Within PBE0-D3(BJ)//ωB97X-D3(BJ), the gas-phase ion-pair formation e⁻ + AlH(OEt) → Al(OEt)⁺ + H⁻ + e⁻ (remark: not checked against measurements) is found to have a 0 K thermochemical threshold energy of 9.46 eV.
wurtzite-type Zn0.67Mg0.33O containing Sc at 4.17% of cation sites and charge-balancing cation vacancies at 2.08% of cation sites (zero external stress, random alloy modelled by one Zn29Mg16Sc2O48 SQS, no domain walls) was studied in DFT (PBEsol) (remark: not checked against measurements; functionals disagree widely), where its e33 equals 1.90 C m⁻².
Within r2SCAN meta-GGA, an N dangling bond bonded to three Ga in the Al2SiO5/GaN(0001) interfacial region (1.1 Å into the GaN from interface 2, the N face, (000-1), of GaN against Al2SiO5, total charge 0, reaction: among the atoms of N• + H2, a step that breaks N-H and forms N-H) (remark: one path at one site in one model; a more direct path may be much lower; not checked against measurements) is found to have an ETS − E(DB⁰) − E(H2, gas) of 0.84 eV.
Within PBE0-D3(BJ)//ωB97X-D3(BJ), the reaction MnH(CO)5(g) → MnH(CO)4(g) + CO(g) (remark: not checked against measurements) is found to have a bond cleavage energy at 0 K of 1.94 eV.
aqueous-phase Si–Cl bond breaking induced by the HF2⁻ ion in Si(SiH3)3–Cl (model cluster for halogen-etched silicon) (3 more waters included explicitly, 1 mol dm⁻³ etchant, proceeds directly with no adduct) was studied in ωB97M-V/C-PCM//B3LYP-D4 (remark: this method missed its lab check; rough, as its top isn't a saddle), where its Gibbs energy of activation at 25 °C taken as the largest increase from the reactants or any preceding minimum on or off the reaction path equals 78.5 kJ/mol and its log₁₀(k_TST/s⁻¹) per bond (25 °C, [etchant] = 1 M) equals -1.0.
Within r2SCAN meta-GGA, S substituting for Si at the coincidence interface of C54 TiSi2(001) with Ti-terminated TiN(111) (substituting for Si 1.1 Å from the interface plane, one solute atom per 1.38 nm², matched at 7:19 surface cells, rotated by 4.2°, TiN strained by -3.1% and -3.6%, with a the shortest axis and c the longest) (remark: not checked against measurements; an idealized interface, with no sites tried inside the TiN; may not be fully relaxed; the host has moments that may be an artifact; the interface was relaxed in a higher electronic state) is found to have an impurity segregation energy with respect to a substitutional lattice site in bulk TiSi2 (negative if bound) of -0.51 eV.
A Mo atom (in C8H20MoN3; bonded to 3 N, and to O of the surface) of the adsorbed product of the step O-Mo(NtBu)2(NMe2)* + NH3 → O-Mo(NtBu)2(NH2)* + HNMe2 (earlier: Mo(NtBu)2(NMe2)2 binds at O-H and loses NMe2 as HNMe2) on hydroxylated α-cristobalite SiO2(101) (single silanols, 4.9 OH/nm²) (surface coverage 0.61 nm⁻²) was studied in r²SCAN+rVV10 (remark: the product may have lower forms), where its shortest Mo-N bond distance equals 1.72 Å, its length of the longest molybdenum–nitrogen bond equals 2.01 Å, its Mo–O(surf) bond length equals 1.92 Å and its height above the topmost non-hydrogen atom of the adsorbate-free surface equals 1.3 Å.
Within PBE0-D3(BJ) on r²SCAN+rVV10 geometries, the reaction Hf-O + HCl → Hf-Cl + H-O of one molecule with one Hf-O bond in HfO2 glass (one representative scissile bond (2.12 Å), attacked Hf centre bound to 7 O, leaving-group O bound to 4 Hf at 97°, 103° and 104° to the scissile bond) (remark: the same calculation in r2SCAN+rVV10 missed its lab check on reaction energies; a learned potential made the glass; other bonds change too; the search is unsure in glasses with a metal; the molecule falls apart with no barrier; the attacked bond doesn't fully break; includes a lasting rearrangement of the glass) is found to have an E(product) − E(empty glass) − E(free molecule) of 1.76 eV.
Within HSE06 on r²SCAN geometries, an O atom (bonded to 3 In and 1 Ga; 3.48 Å from the defect) at an O vacancy (charge +2; the missing O was bonded to 2 In and 1 Ga; nearest metals In at 2.6 Å, In at 2.6 Å, Zn at 2.8 Å, In at 2.9 Å and Ga at 3.1 Å) in InGaZnO4 (amorphous, quench rate = 270 K/ps) (remark: such values missed their lab check; a learned potential made the glass) is found to have a ¹⁷O quadrupolar coupling constant C_Q of -1.12 MHz.
Within r2SCAN meta-GGA, a Ga atom (bonded to 5 O; 3.19 Å from the defect) at an O vacancy holding two H (charge +2; as one H on metal and a hydroxyl; the missing O was bonded to 2 In and 2 Zn; nearest metals Zn at 1.8 Å, In at 2.1 Å, In at 2.4 Å, Zn at 3.0 Å and Ga at 3.4 Å) in amorphous In-Ga-Zn oxide (In:Ga:Zn = 1:1:2) (remark: such values missed their lab check; a learned potential made the glass; the sign means little, as η is near 1) is found to have a gallium-71 quadrupolar coupling C_Q of 17.5 MHz and an EFG asymmetry parameter η of 0.90.
A niobium atom occupying a silicon lattice site in zinc-blende GeSi (ordered approximant, q = -1 defect with 2 unpaired e⁻, 1E20 defects/cc, free-carrier scattering not included) was studied in PBEsol (partly with r²SCAN force constants) + T-matrix and Boltzmann transport (remark: the same calculation in r2SCAN missed its lab check on dopants that give free carriers; leaves out scattering by the defect's spin or reorientation; from a small supercell, whose images affect the defect strongly; the real, disordered material conducts heat much less well), where its lattice thermal conductivity at 300 K with defect scattering from the mass difference only equals 65.4 W m⁻¹ K⁻¹ and its lattice thermal conductivity κL at 300 K including only the force-constant perturbation of the defect equals 42.0 W m⁻¹ K⁻¹.
Within scalar-relativistic r²SCAN, the Ru + Te system (two neutral atoms in free space) (lowest of the calculated electronic states) is found to have a HOMO level at 1.4 Å separation of -4.26 eV, a HOMO level at 1.5 Å separation of -4.61 eV, a HOMO level at 1.6 Å separation of -4.69 eV, a HOMO level at 1.8 Å separation of -4.68 eV, a HOMO level at 2 Å separation of -4.90 eV and a HOMO level at 2.2 Å separation of -4.88 eV.
Interstitial calcium in silicon-I (net charge +2 e) was studied in r2SCAN meta-GGA (remark: such values missed their lab check; one k-point can split like atoms by about 0.3 eV; the frozen core may make Si's shifts 10 to 20% too large), where its initial-state chemical shift of the Si 2p binding energy with respect to the defect-free host, averaged over 4 atoms located 2.6 Å from the center of the defect equals 1.08 eV, its initial-state chemical shift of the Si 2p binding energy with respect to the defect-free host, averaged over 6 atoms located 2.8 Å from the center of the defect equals 0.86 eV and its initial-state chemical shift of the Si 2p binding energy with respect to the defect-free host, averaged over 5 atoms located 4.6 Å from the center of the defect equals 0.51 eV.
Within ωB97M-V/SMD//B3LYP-D4, the second transition state in the aqueous oxidation of the Si-Ge bond of Si(GeH3)(OH)2-GeH3 (a cluster model of SiGe) by H2O2 with HCl (3 further explicit waters, etchant at 1 mol/L, its parts already together, multistep oxidation; at this point: Ge-O forms, Si-Ge breaks, O-O breaks and H transfer) is found to have a Si–Ge(leaving group) Wiberg bond index of 0.67, an intrinsic atomic orbital (IAO) charge on the Si center of 1.25 e and a net atomic charge of the leaving Ge from IAO population analysis of 0.13 e.
Within rev-vdW-DF2, O-precovered Ru(0001) (9.8 O per nm²) with adsorbed CH2C(C)CHC (surface cell area 1.02 nm²) (remark: the layer rearranges into a higher form than its reference, and a lower one may exist) is found to have a nearest surface Ru distance from adsorbate C of 1.96 Å, a longest C-C bond length in the adsorbate of 1.48 Å and a C–H bond length in the adsorbate of 1.09 Å.
A Cl atom (bonded to Mo) of intact adsorbed MoOCl4 on bare NiSi(010), in the setting Pnma, whose b is the shortest axis (coverage 0.89 per nm²) was studied in RPBE ΔSCF on r²SCAN+rVV10 geometries (remark: its lab check passed, but had no case like this; the thin slab distorts; the surface is metastable, as it has a lower form; at best metastable, as a reacted form is lower; a charge-transfer final state, so the main line may lie higher), where its Cl 2p3/2 core-level binding energy relative to EF (calibrated against one experimental peak) equals 197.55 eV.
Within PBEsol ΔSCF on r²SCAN+rVV10 geometries, a surface Mo atom (bonded to 10 Mo, and to Si of the adsorbate; level with the adsorbate-free surface's top heavy atom; one of 2 alike) beside reacted Si(nPr)Cl3 (split into C3H7Si (on Mo) and 3 × Cl (on Mo)) on bare Mo(110) surface (surface coverage 0.89 nm⁻²) (remark: its lab check passed, but had no case like this; other products may be lower) is found to have a Mo 3d5/2 core-level binding energy relative to EF (calibrated against one experimental peak) of 227.57 eV and an EB(Mo 3d5/2) − EB(substrate Mo 3d5/2) of -0.32 eV.
C on Al's site next to a vacancy of O in α-Al2O3 [R-3c] (in its lowest form at each charge) was studied in HSE06 hybrid DFT (remark: not checked against measurements), where its relaxation volume (charge state +1, electron reservoir at the VBM) equals 1.4 Å^3, its relaxation volume for q = +1, EF at the CBM equals 9.6 Å^3, its formation energy shift per percent of tensile biaxial (001) strain, q = +1, at EF = EV equals 163 meV/%, its rate of change of the formation energy with uniaxial-stress tensile strain along [100], q = +1, Fermi energy at the valence band edge, lowest value over orientations equals 39 meV/% and its upper limit over orientations of the formation energy vs. tensile strain slope, uniaxial stress along [100], charge +1, Fermi energy at the valence band edge equals 69 meV/%.
The reaction In* + 3 F* + 3 HCl(g) → In vacancy + InCl3(g) + 3 HF(g) at a top In atom (originally bonded to 3 O and 3 F) on F-covered bixbyite In2O3(111) with 3.4 F atoms per nm² (1.78 nm² surface cell) was studied in r²SCAN+rVV10 (remark: this method missed its lab check on which materials etch), where its net reaction energy per atom removed equals 4.80 eV.
Within transition-state theory with Eckart tunneling on PW6B95-D3(BJ)//ωB97X-D3(BJ), the gas-phase reaction Mo(CO)5 + Si(OH)(OSiH3)3 → MoH(OSi(OSiH3)3)(CO)5 (second reactant: a molecular model of a lone silanol; surface modeled: silica) (remark: not checked against measurements) is found to have a decadic logarithm of the reaction rate constant in cm³ per molecule per second at 100 °C in the high-pressure limit of -26.0, a decadic logarithm of the reaction rate constant in cm³ per molecule per second at 200 °C in the high-pressure limit of -24.1, a decadic logarithm of the reaction rate constant in cm³ per molecule per second at 300 °C in the high-pressure limit of -22.8 and a decadic logarithm of the reaction rate constant in cm³ per molecule per second at 400 °C in the high-pressure limit of -21.8.
Within r²SCAN+rVV10, the reaction toluidine → C7H8N* + H* (by N-H scission, opening one of the surface's Si-N bonds; toluidine = p-toluidine) on amorphous Si3N4 with 4.3 NH2 and 4.3 NH per nm² (1.16 nm² cell) (remark: this method missed its lab check on barriers; its edge-sharing tetrahedra may be unusually reactive; one patch of a glass that a learned potential made; the slab has a lower form) is found to have an Ea from the adsorbed state of 1.54 eV and an apparent barrier (transition state vs. separated reactants) of 0.62 eV.
Rh(acac)(CO) + CH3CH2I → Rh(C2H5)(acac)I(CO) (gas-phase oxidative addition) (acac: acetylacetonate) was studied in ωB97M-V//ωB97X-D3(BJ) (remark: this method missed its lab check on transition metals' reaction enthalpies), where its reaction enthalpy ΔHr (298 K) equals -158.4 kJ/mol, its ΔG of reaction at 100 °C and 1 bar equals -88.8 kJ/mol, its ΔG of reaction at 200 °C and 1 bar equals -69.5 kJ/mol, its ΔG of reaction at 300 °C and 1 bar equals -50.3 kJ/mol and its ΔG of reaction at 400 °C and 1 bar equals -31.1 kJ/mol.
Within rev-vdW-DF2//r²SCAN+rVV10, the reaction Hf* + 4 F* + 2 pyridine(g) → Hf vacancy + HfF4(py)2(g) (py = pyridine) at a top Hf atom (originally bonded to already come out onto the surface, 6.3 Å from its site, and has 6 F) on fluorinated monoclinic HfO2(-111), with 18.3 F per nm² (in a rebuilt form of the surface, 1.31 nm² cell) (remark: not checked against measurements; the surface has many rebuilt forms, and lower ones may exist; the surface is metastable, as it has a lower form) is found to have a net reaction energy per atom removed of 0.24 eV.
Within HSE06 hybrid DFT, a sodium atom occupying a gallium lattice site in zinc-blende gallium arsenide [F-43m] (net charge -2 e) (remark: its small supercell probably lowers the symmetry) is found to have a separation between the sodium atom and each of its 4 nearest arsenic atoms of 2.60 Å and a force constant k of the Na–As stretch (4 nearest As atoms) of 4.5 eV/Å².
Within HSE06-D3(BJ)//r²SCAN+rVV10, the etch step (*Ge)3GeCl + H(g) → (*Ge)2GeHCl + *Ge• (H• breaking the Ge-Ge back bond) on Ge(111) with every top Ge atom bearing a single Cl (1.25 nm² surface cell) (remark: not checked against measurements) is found to have an energy of adsorption before the reaction step (negative if bound) of -0.02 eV.
Within LAK on r²SCAN geometries, an In atom (neighbours O at 2.09, 2.14, 2.16, 2.22 and 2.24 Å; nearest metal In at 3.30 Å; 4.43 Å from the defect) at an O vacancy (charge +1; the missing O was bonded to 1 In, 1 Ga and 1 Zn; nearest metals Zn at 1.7 Å, Ga at 1.9 Å, In at 2.7 Å, Zn at 3.3 Å and Zn at 3.3 Å) in amorphous In-Ga-Zn oxide (In:Ga:Zn = 5:1:6) (remark: not checked against measurements; a learned potential made the glass; it may ionize in a larger cell; the isotropic part lacks core polarization; this form is never the stable one in HSE06) is found to have an isotropic hyperfine constant A_iso of ¹¹⁵In of 76.0 MHz, a ¹¹⁵In hyperfine interaction along the principal axis of weakest coupling of 75.0 MHz, a ¹¹⁵In hyperfine interaction along the principal axis of second-strongest coupling of 75.0 MHz and a largest-magnitude eigenvalue of the In-115 hyperfine matrix of 79.0 MHz.
A nitrogen atom occupying a carbon lattice site in 4H-silicon carbide (4H polytype, C(h) site, q = +1, no phonon-carrier scattering, defect concentration 1×10²⁰ cm⁻³, directionally averaged) was studied in HSE06 (partly with r²SCAN force constants) + T-matrix and Boltzmann transport (remark: the same calculation in r2SCAN missed its lab check on dopants that give free carriers), where its lattice thermal conductivity at 300 K with defect scattering from the mass difference only equals 470 W m⁻¹ K⁻¹.
the gas-phase ligand exchange BCl3 + Al(N(CH3)2)3 → BCl2N(CH3)2 + Al(N(CH3)2)2Cl was studied in ωB97M-V//ωB97X-D3(BJ), where its Eckart tunneling correction factor for the highest transition state at 100 °C equals 1, its Eckart tunneling correction factor for the highest transition state at 200 °C equals 1, its Eckart tunneling correction factor for the highest transition state at 300 °C equals 1 and its Eckart tunneling correction factor for the highest transition state at 400 °C equals 1.
aqueous [Ba(C5H7O2)(H2O)7]⁺ (distorted tricapped trigonal prismatic, singlet, ligand bound by 2 carbonyl O; ligand, in any protonation state: acetylacetonate) was studied in B3LYP-D4/C-PCM with no outer waters, where its maximum harmonic frequency ω_max equals 3848 cm-1.
Within RPBE//rev-vdW-DF2, NH3 adsorbed on Al-terminated Al3Ti(110) (remark: the same calculation in rev-vdW-DF2 missed its lab check) is found to have a surface binding energy of the adsorbate, Eb (negative if bound) of -0.51 eV.
diffusion of the pair of substitutional Si and a vacancy on Ti sites along the Σ3 (111)[1-10] symmetric tilt grain boundary in rock-salt TiN was studied in r2SCAN meta-GGA (remark: not checked against measurements), where its diffusion barrier along [1-10] equals 3.53 eV, its diffusion barrier along [11-2] equals 3.53 eV, its lowest-direction migration energy relative to bulk equals -0.17 eV and its migration barrier in the easiest direction minus the bulk's, plus the segregation energy equals -0.04 eV.
zirconium monochloride [R-3m] (r2SCAN-relaxed structure) was studied in HSE06 + Boltzmann transport with a constant mean free path (remark: the same calculation in r2SCAN missed its lab check; without dispersion, so weakly bound layers or chains may lie too far apart; the lattice has imaginary phonons at 295 K in one or more functionals; the mean Hall coefficient's sign depends on the scattering that is assumed; so anisotropic that a polycrystal's value can lie far from the mean; numerically unsure, as it hardly conducts in one direction), where its ordinary Hall coefficient R0 at 295 K in a weak field parallel to a (negative for electron-like carriers) equals -239 ×10⁻¹⁰ m³/C, its low-field ordinary Hall coefficient RH at 295 K for B ∥ c equals -25.3 ×10⁻¹⁰ m³/C and its ordinary ⟨RH⟩ (295 K, B → 0, orientation average) equals -168 ×10⁻¹⁰ m³/C.